Computed values

[r²SCAN+rVV10] La10Si8O3 [#191]: DFT (r2SCAN+rVV10) work of adhesion to the aluminum (111) surface = 1.66 J m-2, r2SCAN+rVV10 wetting ratio with Al(111) = 0.755
[r²SCAN+rVV10] Pd(111) [Fm-3m] on a CdAs2(110) [I4_122] substrate (remark: this method failed a lab check: work of separation): work of separation = 2.42 J m-2
[r2SCAN] Er2CuAl3 [#166]: rigidity modulus = 61 GPa, modulus of elasticity = 149 GPa
[r²SCAN+rVV10 with HSE06 band edges] GaN(100) [F-43m]/MgSe2(100) [Pa-3] heterostructure: valence band step from MgSe2 to GaN = -1.70 eV, conduction band step from MgSe2 to GaN = -1.36 eV
[r²SCAN+rVV10] Zn2SnO4(101) [Imma] [spinel (111)] on a PtS2(0001) [P-3m1] substrate: work of separation = 0.672 J m-2, shortest interatomic distance across the interface = 2.18 Å, interfacial dipole = 0.0394 eV
[r²SCAN+rVV10] NbN(10-12) [P-6m2] on a Cu3TaTe4(100) [P-43m] substrate: shortest interatomic distance across the interface = 2.74 Å, interfacial dipole = -0.264 eV
[r²SCAN+rVV10] I4/mcm Ir3Si(001) on Ia-3 Lu2O3(100) (remark: this method failed a lab check: work of separation): work of separation = 1.70 J m-2
[r²SCAN+rVV10 with HSE06 band edges] P-43m Cu3TaS4(100) on P42/nmc ZrO2(001): valence band step from ZrO2 to Cu3TaS4 = 3.59 eV, conduction band step from ZrO2 to Cu3TaS4 = 0.742 eV
[r²SCAN+rVV10] Ba(110) on a Sr-terminated SrZrO3(101) substrate (remark: this method failed a lab check: a work of adhesion's change between two substrates): work of separation = 0.900 J m-2, min(W_sep, 2γ_metal) = 0.798 J m-2, wetting angle θ = 0 °
[r²SCAN+rVV10] HfSe3(001) [P2_1/m] on a SrWO4(001) [I4_1/a] substrate: work of separation = 0.268 J m-2, shortest interatomic distance across the interface = 3.10 Å, interfacial dipole = -0.153 eV
[r²SCAN+rVV10 with HSE06 band edges] Sr3P2O8(0001) [R-3m]/BeO(0001)A [P6_3mc] heterostructure: valence band step from BeO to Sr3P2O8 = -1.19 eV, conduction band step from BeO to Sr3P2O8 = -3.25 eV
[r²SCAN+rVV10] C2/m HgCdO2(11-1) on P3221 SiO2(01-11): shortest interatomic distance across the interface = 1.65 Å
[r²SCAN+rVV10 with HSE06 band edges] YAlO3(001) [Pnma]/BaF2(110) [Fm-3m] heterostructure: valence band step from BaF2 to YAlO3 = 3.26 eV, conduction band step from BaF2 to YAlO3 = 1.78 eV
[r²SCAN+rVV10] Pd(100) [Fm-3m] on a LiOH(001) [P4/nmm] substrate (remark: this method failed a lab check: work of separation): work of separation = 0.512 J m-2
[r²SCAN+rVV10 with HSE06 band edges] monolayer In2Se3-tet stacked on monolayer PtSe2 (remark: this method failed a lab check: barrier for holes): valence band step from In2Se3-tet to PtSe2 = -0.338 eV
[r²SCAN+rVV10 with HSE06 band edges] RbLaS2(0001) [R-3m]/Sb2Te3(0001) [R-3m] heterostructure: valence band step from Sb2Te3 to RbLaS2 = 0.172 eV, conduction band step from Sb2Te3 to RbLaS2 = 3.39 eV
[r²SCAN+rVV10 with HSE06 band edges] R-3m RbTmO2(0001) on Fm-3m KBr(110) (remark: 4f levels left out): valence band step from KBr to RbTmO2 = 3.82 eV, conduction band step from KBr to RbTmO2 = 3.42 eV
[r²SCAN+rVV10] R-3m Y2C(0001) on Pmn21 Cu2CdSiS4(010) (remark: this method failed a lab check: work of separation): work of separation = 2.07 J m-2
[r²SCAN+rVV10] monolayer SnS stacked on monolayer HgI2: binding energy Eb = 12.0 meV/Å², vdW gap width = 3.48 Å, interfacial dipole = -0.0467 eV
[r²SCAN+rVV10] I-42m Cu2CdGeSe4(001) on F-43m InP(100): work of separation = 1.33 J m-2, shortest interatomic distance across the interface = 2.24 Å, interfacial dipole = -0.305 eV
[r²SCAN+rVV10] In2AlN3 [Cmc21]: formation enthalpy = -0.7 eV atom⁻¹
[r²SCAN+rVV10] Ag(111) [Fm-3m] on a Ta2Se(001) [P4/nmm] substrate: work of separation = 0.790 J m-2, shortest interatomic distance across the interface = 2.87 Å, ΔΦ (Ag relative to Ta2Se) = 0.924 eV
[r²SCAN+rVV10] TiS2(0001) [P-3m1] on a GeTe(100) [Fm-3m] substrate: work of separation = 0.424 J m-2, shortest interatomic distance across the interface = 2.50 Å, interfacial dipole = 1.37 eV
[r²SCAN+rVV10] SrSb2O6(10-12) [P-31m] on a ZrO2(110) [Fm-3m] substrate: work of separation = 2.19 J m-2, shortest interatomic distance across the interface = 1.97 Å, interfacial dipole = 1.35 eV